Calculated properties

## Hf2N2S in P63/mmc
PBE results
mean electron effective mass: 0.45 m_e

## AlO7ScSi2 in C2
PBE results
mean electron effective mass: 1.72 m_e

## GeO8Si2Sn in Pm
RPBE results
mean electron effective mass: 0.33 m_e

## In2TeSe in Cm, sheet, 2 layers
LDA results
mean electron effective mass: 0.13 m_e

## β-GaS in P6_3/mmc, two-dimensional crystal, thickness of 2 layers
LDA results
remark: doubtful
mean electron effective mass: 0.20 m_e

## Hf2S6Ti in C2/m
r²SCAN results
remark: doubtful
mean electron effective mass: 0.71 m_e

## SSeW in P3m1
r2SCAN+D3(BJ) results
remark: doubtful
mean electron effective mass: 0.68 m_e

## GaAl4AsSb4 in P1
PBE results
remark: doubtful: it relaxed to a cell whose proportions differ from the given one's by over 8%
mean electron effective mass: 0.07 m_e

## SnGeSi8C10 in Pm
PBEsol results
mean electron effective mass: 0.33 m_e

## Hf2S6Zr in C2/m, two-dimensional crystal, thickness of 2 layers
PBE+D3(BJ) results
remark: doubtful
mean electron effective mass: 0.46 m_e

## Al2GaIn2N6Sc in Cm
rev-vdW-DF2 results
mean electron effective mass: 0.21 m_e

## In3O6Sc in Cm
LDA results
mean electron effective mass: 0.25 m_e

## ordered Sn0.75Ge0.25Se2 in P-3m1, two-dimensional crystal, thickness 1 layer
LDA results
mean electron effective mass: 0.34 m_e

## Ti2N2O in Cmc21
PBE results
mean electron effective mass: 0.96 m_e

## 2H-Te2W in P6_3/mmc, two-dimensional crystal, thickness 1 layer
rev-vdW-DF2 results
mean electron effective mass: 0.32 m_e

## Sr3Si6N2O12 in P-3
PBEsol results
mean electron effective mass: 0.46 m_e